{"compound": "NiAs-type nickel bismuthide", "space_group": "P6_3/mmc", "system": "r2SCAN lattice parameters and atomic positions", "method": "HSE06 + Boltzmann transport with a constant mean free path", "remark": "not checked against measurements", "orbital MR (B ⊥ I, Bλ = 100 T nm, three-axis average) [%]": 0.91, "orbital MR (B ⊥ I, Bλ = 1000 T nm, three-axis average) [%]": 28, "longitudinal orbital MR (three-axis average, field × mean free path = 100 T nm) [%]": 0.48, "longitudinal orbital MR (three-axis average, field × mean free path = 1000 T nm) [%]": 13}
{"compound": "BaRh3Pb6", "space_group": "Cmcm", "system": "r2SCAN cell and atomic positions, with b > a > c", "method": "r2SCAN + Boltzmann transport with a constant mean free path", "remark": "not checked against measurements", "orbital MR (B ⊥ I, Bλ = 100 T nm, three-axis average) [%]": 4.6, "orbital MR (B ⊥ I, Bλ = 1000 T nm, three-axis average) [%]": 110, "longitudinal orbital MR (three-axis average, field × mean free path = 100 T nm) [%]": 2.1, "longitudinal orbital MR (three-axis average, field × mean free path = 1000 T nm) [%]": 24}
{"compound": "YNi2", "space_group": "Fd-3m", "system": "r2SCAN structure", "method": "r2SCAN + Boltzmann transport with a constant mean free path", "remark": "not checked against measurements", "orbital MR (B ⊥ I, Bλ = 100 T nm, three-axis average) [%]": 3.4, "orbital MR (B ⊥ I, Bλ = 1000 T nm, three-axis average) [%]": 64, "longitudinal orbital MR (three-axis average, field × mean free path = 100 T nm) [%]": 0.90, "longitudinal orbital MR (three-axis average, field × mean free path = 1000 T nm) [%]": 12}
{"compound": "KCu2Se2", "space_group": "I4/mmm", "system": "r2SCAN structure", "method": "HSE06 + Boltzmann transport with a constant mean free path", "remark": "not checked against measurements", "orbital MR (B ⊥ I, Bλ = 100 T nm, three-axis average) [%]": 1.4, "orbital MR (B ⊥ I, Bλ = 1000 T nm, three-axis average) [%]": 41, "longitudinal orbital MR (three-axis average, field × mean free path = 100 T nm) [%]": 0.31, "longitudinal orbital MR (three-axis average, field × mean free path = 1000 T nm) [%]": 4.7}
{"compound": "hcp magnesium", "space_group": "P6_3/mmc", "system": "r2SCAN lattice parameters and atomic positions", "method": "LAK + Boltzmann transport with a constant mean free path", "remark": "not checked against measurements", "orbital MR (B ⊥ I, Bλ = 100 T nm, three-axis average) [%]": 3.1, "orbital MR (B ⊥ I, Bλ = 1000 T nm, three-axis average) [%]": 71, "longitudinal orbital MR (three-axis average, field × mean free path = 100 T nm) [%]": 1.2, "longitudinal orbital MR (three-axis average, field × mean free path = 1000 T nm) [%]": 27}
{"compound": "NbIr", "space_group": "Pmma", "system": "r2SCAN-relaxed structure, b < c < a", "method": "LAK + Boltzmann transport with a constant mean free path", "remark": "not checked against measurements", "orbital MR (B ⊥ I, Bλ = 100 T nm, three-axis average) [%]": 2.3, "orbital MR (B ⊥ I, Bλ = 1000 T nm, three-axis average) [%]": 42, "longitudinal orbital MR (three-axis average, field × mean free path = 100 T nm) [%]": 0.62, "longitudinal orbital MR (three-axis average, field × mean free path = 1000 T nm) [%]": 9.3}
{"compound": "hcp ruthenium", "space_group": "P6_3/mmc", "system": "r2SCAN lattice parameters and atomic positions", "method": "r2SCAN with spin–orbit coupling + Boltzmann transport with a constant mean free path", "remark": "not checked against measurements", "orbital MR (B ⊥ I, Bλ = 100 T nm, three-axis average) [%]": 0.52, "orbital MR (B ⊥ I, Bλ = 1000 T nm, three-axis average) [%]": 17, "longitudinal orbital MR (three-axis average, field × mean free path = 100 T nm) [%]": 0.070, "longitudinal orbital MR (three-axis average, field × mean free path = 1000 T nm) [%]": 2.6}
{"compound": "RhSn", "space_group": "P213", "system": "r2SCAN structure", "method": "HSE06 + Boltzmann transport with a constant mean free path", "remark": "not checked against measurements", "orbital MR (B ⊥ I, Bλ = 100 T nm, three-axis average) [%]": 2.6, "orbital MR (B ⊥ I, Bλ = 1000 T nm, three-axis average) [%]": 120, "longitudinal orbital MR (three-axis average, field × mean free path = 100 T nm) [%]": 0.51, "longitudinal orbital MR (three-axis average, field × mean free path = 1000 T nm) [%]": 11}
{"compound": "RbAu3Ga2", "space_group": "Pnma", "system": "r2SCAN-relaxed structure, b < c < a", "method": "LAK + Boltzmann transport with a constant mean free path", "remark": "not checked against measurements", "orbital MR (B ⊥ I, Bλ = 100 T nm, three-axis average) [%]": 3.1, "orbital MR (B ⊥ I, Bλ = 1000 T nm, three-axis average) [%]": 67, "longitudinal orbital MR (three-axis average, field × mean free path = 100 T nm) [%]": 1.9, "longitudinal orbital MR (three-axis average, field × mean free path = 1000 T nm) [%]": 27}
{"compound": "BaRhGe3", "space_group": "I4mm", "system": "r2SCAN lattice parameters and atomic positions", "method": "LAK + Boltzmann transport with a constant mean free path", "remark": "not checked against measurements", "orbital MR (B ⊥ I, Bλ = 100 T nm, three-axis average) [%]": 0.97, "orbital MR (B ⊥ I, Bλ = 1000 T nm, three-axis average) [%]": 28, "longitudinal orbital MR (three-axis average, field × mean free path = 100 T nm) [%]": 0.46, "longitudinal orbital MR (three-axis average, field × mean free path = 1000 T nm) [%]": 12}
{"compound": "L21 Ni2TiGa", "system": "r2SCAN lattice parameters and atomic positions", "method": "LAK + Boltzmann transport with a constant mean free path", "remark": "not checked against measurements; the lattice has imaginary phonons at 295 K in one or more functionals", "orbital MR (B ⊥ I, Bλ = 100 T nm, three-axis average) [%]": 1.3, "orbital MR (B ⊥ I, Bλ = 1000 T nm, three-axis average) [%]": 34, "longitudinal orbital MR (three-axis average, field × mean free path = 100 T nm) [%]": 0.81, "longitudinal orbital MR (three-axis average, field × mean free path = 1000 T nm) [%]": 12}
{"compound": "Ta5Ge3B", "space_group": "P63/mcm", "system": "r2SCAN structure", "method": "r2SCAN with spin–orbit coupling + Boltzmann transport with a constant mean free path", "remark": "not checked against measurements", "orbital MR (B ⊥ I, Bλ = 100 T nm, three-axis average) [%]": 3.1, "orbital MR (B ⊥ I, Bλ = 1000 T nm, three-axis average) [%]": 80, "longitudinal orbital MR (three-axis average, field × mean free path = 100 T nm) [%]": 1.3, "longitudinal orbital MR (three-axis average, field × mean free path = 1000 T nm) [%]": 22}